Compound & Space group & Case & Method & Remark & Result \\
\hline
organosilicate glass (SiCOH) with one methyl group to three Si (modelled as Si30C10O55H30) & - & reaction Si-O + H2O → Si-OH + H-O of one molecule with one Si-O bond, at one 1.62 Å bond picked as typical, with the attacked Si bonded to 4 O, and the leaving O to 2 Si at an angle of 132° to the bond & rev-vdW-DF2 on r²SCAN+rVV10 geometries & not checked against measurements; the glass is a bond-switching model & ΔE(free molecule + empty glass → pre-reaction complex) -0.42 eV \\
the gas-phase ion-pair formation e⁻ + MeCN → CMe⁻ + N⁺ + e⁻ & - & parent molecule: acetonitrile & r²SCAN-D4//ωB97X-D3(BJ) & not checked against measurements & thermodynamic threshold energy at 0 K 23.14 eV \\
w-AlN & - & gallium-on-aluminum substitution next to an oxygen-on-nitrogen substitution, charge +1, atom: O with 3 Al at 1.92 to 1.94 Å and 1 Ga at 2.09 Å, part of the defect & PBEsol ΔSCF on r²SCAN geometries & such values missed their lab check & O 1s core-level binding energy shift relative to substitutional O on the N site in charge state +1 -0.25 eV \\
bare W(100) & - & one impact of a neutral 15 eV He atom, incident along the normal, on a line that passes 1.18 Å from W at the top and 1.79 Å from W at the top, slab at 0 K, at the moment of the greatest force on the projectile & PBEsol on r²SCAN geometries & not checked against measurements; one trajectory, not a mean & potential energy referenced to the undisturbed surface and a distant projectile 5.97 eV \\
interstitial H at the coincidence interface of tetragonal MoSi2(110) with β-Si3N4(0001) & - & areal solute density 1/0.53 nm⁻², commensurate 3:1 surface cells, θ = 29.9°, ε(Si3N4) = 3.1%, 2.8% & r²SCAN & not checked against measurements; an idealized interface, with no sites tried inside the Si3N4 & segregation energy at the most stable site, relative to an interstitial site in bulk MoSi2 (negative = favourable) -1.61 eV \\
glassy InGaZnO4 & - & O atom (bonded to 2 In and 1 Ga; 3.09 Å from the defect) at an O vacancy holding one H (charge +1; as H on metal; the missing O was bonded to 2 In and 1 Ga; nearest metals Ga at 1.8 Å, In at 2.2 Å, In at 3.0 Å, Ga at 3.7 Å and Ga at 3.7 Å) & HSE06 on r²SCAN geometries & such values missed their lab check; a learned potential made the glass & ¹⁷O quadrupolar coupling constant C_Q 4.42 MHz \\
amorphous Si3N4 with 4.3 NH2 and 4.3 NH per nm² & - & reaction C2H5S2* → C2H4S + S* + H* at a full inhibitor layer of 1,2-ethanedithiol (bound by ethanedithiol + NH2* → C2H5S2* + NH3; 3.4 per nm²), 1.16 nm² cell & transition-state theory on HSE06-D3(BJ)//r²SCAN+rVV10 & r2SCAN+rVV10 missed its lab check on layers' densities and losses; its edge-sharing tetrahedra may be unusually reactive; one patch of a glass that a learned potential made; other bonds change too; the reference surface relaxed to a lower form; the slab has a lower form & log10(net TOF / s⁻¹) at 150 °C, without competing reactions -13.7; log10(net TOF / s⁻¹) at 250 °C, without competing reactions -8.7; log10(net TOF / s⁻¹) at 350 °C, without competing reactions -5.3; log10(net TOF / s⁻¹) at 450 °C, without competing reactions -2.9 \\
gaseous AlCpH⁺ & - & singlet, cation of: (cyclopentadienyl)hydridoaluminium & ωB97X-D3(BJ) & - & net atomic charge of aluminum in the Hirshfeld scheme 0.69 e; sum of Hirshfeld atomic charges over the C5H5 ligand 0.37 e; Hirshfeld charge on the terminal H atom bonded to the central Al -0.06 e \\
the reaction CCO* → C2* + O* on Mo(110) & - & - & harmonic transition-state theory on rev-vdW-DF2 & this method missed its lab check on barriers & decadic logarithm of the forward rate coefficient in s⁻¹ at 200 °C 7.4; decadic logarithm of the forward rate coefficient in s⁻¹ at 300 °C 8.3; decadic logarithm of the forward rate coefficient in s⁻¹ at 400 °C 9.0; log10 of the site-normalized backward rate constant in s⁻¹ at unit coverages, 300 °C -10.2 \\
amorphous In-Ga-Zn-O (In:Ga:Zn = 3:1:2) & - & O atom (neighbours Zn at 2.04 Å (which has 5 O), In at 2.06 Å (4 O), In at 2.09 Å (6 O); 2.65 Å from the defect) at an O vacancy (charge +1; the missing O was bonded to 1 In, 1 Ga and 2 Zn; nearest metals Ga at 1.8 Å, In at 2.0 Å, Zn at 2.6 Å, Zn at 2.8 Å and Zn at 2.9 Å) & LAK on r²SCAN geometries & a learned potential made the glass; the structure isn't a minimum in HSE06; this form is never the stable one in HSE06 & l = 0 component of the spin population in the atom's PAW augmentation sphere 0.008 electrons; p-orbital spin population in the atom's PAW sphere 0.110 electrons \\
SiH2N(CH3)2* → N(CH3)2* + SiH2* on Co/Si-terminated CoSi(100) & - & - & rev-vdW-DF2 & further bonds break past the saddle & N-Si bond length in the transition state (breaking bond) 2.97 Å; abs(ν_imag) at the TS, rigid slab 182 cm^-1; net Bader charge on the adsorbate in the activated complex -0.07 e; ZPE(TS) − ZPE(reactant state) -0.12 eV \\
tetragonal (P42/nmc) ZrO2 with Al on 9.38% of the cation sites and V on 9.38% of the cation sites & - & stress-free, one quasi-random Zr26Al3V3O64 cell & r²SCAN+rVV10 & the tetragonal cell is distorted, and is tetragonal only on average & CN_eff(O) 2.8; average first-shell bond length of O 2.044 Å \\
SiO2 on Si(001) (model 2) & - & Si dangling bond (backed by three Si, a centre of the Pb family) near the interface, 1.1 Å into the Si from interface 1, total charge 0, reaction: Si• + H2 → Si-H + H & HSE & one path at one site in one model; the released atom ends up bonded, not free; this method missed its lab check & forward reaction barrier 0.91 eV \\
LuAgSn & P-62m & r2SCAN structure & r²SCAN+SOC & - & ballistic conductance per unit area across the (0001) plane 0.131 ×10¹⁵ S/m²; ballistic conductance per unit area across the (10-10) plane 0.0814 ×10¹⁵ S/m²; ballistic conductance per unit area across the (11-20) plane 0.0788 ×10¹⁵ S/m²; ballistic conductance per unit area across the (10-11) plane 0.121 ×10¹⁵ S/m² \\
Al-terminated D513 Ni2Al3(0001) with a flat, clean surface & - & termination with the outermost layer 1.00 Å above the (Ni) layer beneath it, primitive surface unit cell & r²SCAN + Boltzmann transport & this method missed its lab check on pure metals & surface diffuseness 1 − p (0 = fully specular) 0.076; one surface's contribution to (ρ − ρ_0)d in a thick film 1.39 μΩ cm nm; diffuse scattering fraction 1 - p before relaxation (0 for specular scattering) 0.077; fully diffuse value of one surface's contribution to (ρ − ρ_0)d in a thick film 18.36 μΩ cm nm \\
zinc blende GaN doped with 4.17% Gd on the cation sites & - & fully relaxed, single Ga46Gd2N48 SQS & LDA & not checked against measurements & energy referenced to the wurtzite polymorph 16.6 meV per formula unit \\
amorphous In-Ga-Zn oxide (In:Ga:Zn = 1:2:1) & - & Zn atom (bonded to 4 O at 1.88 to 2.09 Å), defect-free, quenched sample 2 & LAK on r²SCAN geometries & such values missed their lab check; a learned potential made the glass & nuclear quadrupole coupling constant C_Q of ⁶⁷Zn 24.1 MHz \\
gaseous ZnEt2(NH3) & - & name: amminediethylzinc & ωB97M-V//ωB97X-D3(BJ) & not checked against measurements; more diffuse functions might bind the anion more; the ion is at best metastable & vertical photodetachment energy of the anion (loosely associated fragments) 0.20 eV \\
wurtzite BaO & - & unstressed & HSE06 on r²SCAN+rVV10 geometries & not checked against measurements; the wurtzite cell's phonons weren't tested & energy relative to the rock-salt phase 29.7 meV per formula unit \\
aqueous reaction H15FSi10 (SMILES F[SiH]1[SiH]2[SiH2][SiH]3[SiH2][SiH]([SiH2]2)[SiH2][SiH]1[SiH2]3) + H2O → H17FOSi10 (SMILES O[SiH](F)[SiH]1[SiH2][SiH]2[SiH2][SiH2][SiH2][SiH]([SiH2]2)[SiH2]1) & - & undissociated solutes at 1 mol L⁻¹ in pure water, no explicit solvent molecules & ωB97M-V/SMD//B3LYP-D4 & checked against only a few measurements & G(products) − G(reactants) at 25 °C -62.8 kJ mol⁻¹; electronic reaction energy -86.9 kJ mol⁻¹ \\
interstitial vanadium inside the layer in free-standing monolayer 2H-MoSe2 & - & - & dielectric-dependent range-separated hybrid r²SCAN & - & most positive stable charge state 1 e; lower end of the range of stable charges -1 e \\
pair of neutral P and Cl atoms in vacuum & - & zero of energy at infinitely separated atoms, lowest electronic state obtained & scalar-relativistic r²SCAN & not checked against measurements & E_int at R = 1.6 Å -0.245 eV; E_int at R = 1.8 Å -2.953 eV \\
chd adsorbed on Ru(0001) precovered with 1.9 (EtCp) per nm² & - & 1.59 nm² cell, chd: 1,3-cyclohexadiene & RPBE//rev-vdW-DF2 & the same calculation in rev-vdW-DF2 missed its lab check on clean surfaces & adsorption energy ΔE_ads (exothermic negative) -0.14 eV \\
LaZnGa & #194 & structure optimized with r2SCAN & HSE06 + Boltzmann transport with a constant relaxation time & the same calculation in r2SCAN missed its lab check on Hall coefficients for a constant mean free path; the mean Hall coefficient's sign depends on the scattering that is assumed & initial slope dρ_H/dB of the ordinary Hall resistivity for B ∥ a at 295 K (negative if electron-like) 2.29 ×10⁻¹⁰ m³/C; ordinary Hall coefficient R_0 in the low-field limit (T = 295 K, H ∥ c, negative for electrons) 9.99 ×10⁻¹⁰ m³/C; orientation-averaged normal Hall coefficient at 295 K (low field, negative for n-type conduction) 4.85 ×10⁻¹⁰ m³/C \\
Br⁻ production by DEA to gas-phase CrOBr3 with CrOBr2 as the neutral fragment & - & - & ωB97M-V//ωB97X-D3(BJ) & not checked against measurements; unsure, as CCSD(T) disagrees & thermodynamic threshold energy at 0 K -1.89 eV \\
amorphous Ga-Zn-O with Ga:Zn = 1:5 & - & Zn atom (bonded to 4 O; 2.58 Å from the defect) at interstitial H (charge -1; as a hydroxyl; nearest metals Zn at 2.3 Å, Zn at 2.4 Å, Ga at 2.5 Å, Zn at 2.5 Å and Zn at 2.6 Å) & LAK on r²SCAN geometries & such values missed their lab check; a learned potential made the glass; it may ionize in a larger cell; metals trap two of the electrons, and in HSE06 such forms are almost never as stable as charge +1; includes a lasting rearrangement of the glass & nuclear quadrupole coupling constant C_Q of ⁶⁷Zn -14.1 MHz \\
unsupported (101) nanosheet comprising 5 cationic layers of t-HfO2 (P42/nmc) & - & orientation given for a 3.6 × 3.6 × 5.2 Å bulk cell, each surface carrying 3 adsorbed H2O per 45 Å² & LDA on r²SCAN+rVV10 geometries & not checked against measurements; it may have no barrier to the lower form; sensitive to the arrangement of H; only metastable & magnitude of the vacuum potential step across the slab 0.00 eV \\
gas-phase dissociation Mn(MeCp)(CO)3 → Mn(CO)3 + MeCp & - & - & r²SCAN-D4//ωB97X-D3(BJ) & not checked against measurements; the double hybrid and the other functionals disagree & bond cleavage energy at 0 K 4.81 eV \\
InAs & #186 & IDB* inversion domain boundary on (11-20) & HSE06 on r²SCAN geometries & not checked against measurements & fault energy per unit area 171 mJ/m² \\
ZrBe5 & P6/mmm & r2SCAN structure & LAK + Boltzmann transport with a constant relaxation time & the same calculation in r2SCAN missed its lab check on Hall coefficients for a constant mean free path & initial slope dρ_H/dB of the ordinary Hall resistivity for B ∥ a at 295 K (negative if electron-like) 7.02 ×10⁻¹⁰ m³/C; ordinary Hall coefficient R_0 in the low-field limit (T = 295 K, H ∥ c, negative for electrons) 11.6 ×10⁻¹⁰ m³/C; orientation-averaged normal Hall coefficient at 295 K (low field, negative for n-type conduction) 8.55 ×10⁻¹⁰ m³/C \\
otherwise bare GaAs(110) & - & reaction CH3* → CH3(g) (desorption of a radical) at a surface Ga atom, nothing adsorbed on one neighboring As, simulation cell of 1.35 nm² & RPBE//r²SCAN+rVV10 & not checked against measurements & desorption energy 1.00 eV \\
beta-Ga2O3 & C2/m & B on Ga's site, on the 4i site with 4 O neighbours at a mean 1.85 Å & r²SCAN with HSE06 band edges + a polaron self-interaction correction & such peaks were too low in GaN & luminescence peak if a centre of charge +1 captures an electron radiatively 1.71 eV \\